First-principles data

formula  case  theory  remark  etch product desorption energy [eV]
(001) SnF4  reaction Sn(CH3)* + 3 F* → Sn vacancy + SnF3(CH3)(g) at a top Sn atom (originally bonded to 6 F), periodic surface cell, 1.65 nm² in area  HSE06-D3(BJ)//r²SCAN+rVV10  not checked against measurements  4.23
non-crystalline HfF4  reaction Hf(CH3)* + 3 F* → Hf vacancy + HfF3(CH3)(g) at a top Hf atom (originally bonded to 6 F), periodic surface cell, 1.39 nm² in area  RPBE//r²SCAN+rVV10  not checked against measurements; one site of one small amorphous model  0.52
LaF3(0001)  reaction La(PMe3)* + 3 F* → La vacancy + LaF3(PMe3)(g) at a top La atom (originally bonded to 9 F), 1.33 nm² cell  ωB97M-V//r²SCAN+rVV10  not checked against measurements  6.55
Cl-terminated (-111) surface of monoclinic HfO2 with 9.2 Cl atoms per nm²  reaction HfI4* → Hf vacancy + HfI4(g) at a top Hf atom (originally bonded to 4 O and 3 Cl), periodic surface cell, 1.31 nm² in area  HSE06-D3(BJ)//r²SCAN+rVV10  not checked against measurements; includes the strain of a crowded layer; may include a rearrangement of the surface  2.11
NiCl2(10-14)  reaction Ni(CNCH3)2* + 2 Cl* → Ni vacancy + NiCl2(CNCH3)2(g) at a top Ni atom (originally bonded to 5 Cl), 1.44 nm² cell  RPBE//r²SCAN+rVV10  not checked against measurements; another spin state is close in energy  -0.25
(10-14) MgCl2  reaction Mg(NMe2)2* → Mg vacancy + Mg(NMe2)2(g) at a top Mg atom (originally bonded to 5 Cl), periodic surface cell, 1.56 nm² in area  ωB97M-V//r²SCAN+rVV10  not checked against measurements  4.34
GaF3(01-12) at its fivefold site  reaction Ga(HCOO)2* + F* → Ga vacancy + GaF(HCOO)2(g) at a top Ga atom (originally bonded to 5 F), 2.01 nm² cell  HSE06-D3(BJ)//r²SCAN+rVV10  not checked against measurements; a state may be metastable  4.95
(10-10) LaCl3  reaction LaH3* → La vacancy + LaH3(g) at a top La atom (originally bonded to 8 Cl), periodic surface cell, 1.96 nm² in area  ωB97M-V//r²SCAN+rVV10  not checked against measurements  5.83
β-ZrF4(100)  reaction Zr(THF)2* + 4 F* → Zr vacancy + ZrF4(THF)2(g) at a top Zr atom (originally bonded to 6 F), 1.54 nm² cell  HSE06-D3(BJ)//r²SCAN+rVV10  not checked against measurements  3.70
fluorinated monoclinic ZrO2(-111), with 18.0 F per nm²  reaction Zr(hfac)4* → Zr vacancy + Zr(hfac)4(g) at a top Zr atom (originally bonded to already come out onto the surface, 6.4 Å from its site, and has 6 F), in a rebuilt form of the surface, 1.33 nm² cell  r²SCAN+rVV10  not checked against measurements; crowded by its periodic images; the surface has many rebuilt forms, and lower ones may exist; the surface is metastable, as it has a lower form  2.52
non-crystalline AlF3  reaction AlCl2* + F* → Al vacancy + AlFCl2(g) at a top Al atom (originally bonded to 5 F), periodic surface cell, 1.39 nm² in area  RPBE//r²SCAN+rVV10  not checked against measurements; one site of one small amorphous model  2.01
pristine wurtzite ZnO(10-10)  reaction Zn(Me2amd)2* + 2 H* (on O) → Zn vacancy holding 2 H + Zn(Me2amd)2(g) (Me2amd = N,N'-dimethylacetamidinate) at a top Zn atom (originally bonded to 3 O), periodic surface cell, 1.34 nm² in area  HSE06-D3(BJ)//r²SCAN+rVV10  not checked against measurements; a state may be metastable; crowded by its periodic images  4.15